CuLiO4Sr2 in P4/mmm, no. 123 by PET-OMat-S+D3(BJ) (machine-learned potential) => Voigt–Reuss–Hill shear modulus 59.12 GPa, Hill Young's modulus EH 148.0 GPa, elastic modulus C11 234.4 GPa, elastic modulus C12 49.80 GPa, elastic modulus C13 36.77 GPa, elastic modulus C33 186.8 GPa
As2BrCa4H in R-3m, no. 166 by PET-OMAD-S (machine-learned potential) => Voigt–Reuss–Hill shear modulus 16.13 GPa, Hill Young's modulus EH 41.05 GPa, elastic modulus C11 63.65 GPa, elastic modulus C12 26.32 GPa, elastic modulus C13 22.99 GPa, elastic modulus C33 27.73 GPa
AuS2Sc in R-3m, no. 166 by PET-OMAD-S (machine-learned potential) => Voigt–Reuss–Hill shear modulus 16.53 GPa, Hill Young's modulus EH 45.76 GPa, elastic modulus C11 70.72 GPa, elastic modulus C12 33.74 GPa, elastic modulus C13 62.95 GPa, elastic modulus C33 258.9 GPa
CuGa2LiS3Se in P1, no. 1 by SevenNet-0 (machine-learned potential) => Voigt–Reuss–Hill shear modulus 22.88 GPa, Hill Young's modulus EH 59.75 GPa, maximum zone-centre vibrational frequency of the computational cell 345.3 cm^-1, energy of mixing ΔE_mix (reference states: LiCuGa2Se4 and LiCuGa2S4, both in space group I-4) 3.941 meV/atom, polycrystalline Poisson's ratio ν (Hill average) 0.306, longitudinal acoustic velocity (polycrystalline average) 4.574 km s⁻¹
AgAs2In3Se2 in P-4m2, no. 115 by PBEsol => Voigt–Reuss–Hill shear modulus 19.06 GPa, Hill Young's modulus EH 51.22 GPa, elastic modulus C11 87.08 GPa, elastic modulus C12 31.30 GPa, elastic modulus C13 46.05 GPa, elastic modulus C33 70.04 GPa
MgScIrSn in F-43m by PET-OMat-S (machine-learned potential) => Voigt–Reuss–Hill shear modulus 38.02 GPa, Hill Young's modulus EH 102.8 GPa, elastic modulus C11 129.2 GPa, elastic modulus C12 109.2 GPa, elastic modulus C44 84.73 GPa, polycrystalline Poisson's ratio ν (Hill average) 0.352
ZrTiW4Mo6 in C2/m by PET-OMat-S (machine-learned potential) => Voigt–Reuss–Hill shear modulus 88.69 GPa, Hill Young's modulus EH 235.9 GPa, polycrystalline Poisson's ratio ν (Hill average) 0.330, longitudinal acoustic velocity (polycrystalline average) 5.328 km s⁻¹, vt (polycrystal) 2.683 km s⁻¹, Debye temperature from elastic constants 353.4 K
In2MgO6Zn2 in R3m, no. 160 by MACE-MPA-0 (machine-learned potential) => Voigt–Reuss–Hill shear modulus 44.90 GPa, Hill Young's modulus EH 119.8 GPa, elastic modulus C11 197.9 GPa, elastic modulus C12 123.0 GPa, elastic modulus C13 71.74 GPa, elastic modulus C33 173.0 GPa
GaLa3O in P4/mmm, no. 123 by MACE-MPA-0 (machine-learned potential) (remark: doubtful: it relaxed to a cell whose proportions differ from the given one's by over 8%) => Voigt–Reuss–Hill shear modulus 21.78 GPa, Hill Young's modulus EH 58.20 GPa, elastic modulus C11 84.14 GPa, elastic modulus C12 40.42 GPa, elastic modulus C13 52.83 GPa, elastic modulus C33 72.68 GPa
NiPtV6 in Pm-3, no. 200 by PET-OMat-S (machine-learned potential) => Voigt–Reuss–Hill shear modulus 88.93 GPa, Hill Young's modulus EH 232.3 GPa, elastic modulus C11 374.5 GPa, elastic modulus C12 111.8 GPa, elastic modulus C44 68.19 GPa, polycrystalline Poisson's ratio ν (Hill average) 0.306
Al5GaSn in P4/mmm, no. 123 by PET-OMAD-S (machine-learned potential) => Voigt–Reuss–Hill shear modulus 10.12 GPa, Hill Young's modulus EH 28.84 GPa, elastic modulus C11 77.48 GPa, elastic modulus C12 66.36 GPa, elastic modulus C13 51.05 GPa, elastic modulus C33 83.50 GPa
C4MoW4 in I4/m, no. 87 by PET-MAD-S 1.6 (machine-learned potential) => Voigt–Reuss–Hill shear modulus 172.6 GPa, Hill Young's modulus EH 444.8 GPa, elastic modulus C11 601.3 GPa, elastic modulus C12 260.2 GPa, elastic modulus C13 172.5 GPa, elastic modulus C33 743.6 GPa